Computed values

| Crystal | Functional | Shortest bond from adsorbate C to surface Rh [Å] | Shortest bond from adsorbate O to surface Rh [Å] | C-C bond length within the adsorbate [Å] | Longest C-H bond length within the adsorbate [Å] | C-O bond length within the adsorbate [Å] |
|---|---|---|---|---|---|---|
| Rh(211) with adsorbed CH2CH(C)O | rev-vdW-DF2 | 1.95 | 1.94 | 1.53 | 1.11 | 1.42 |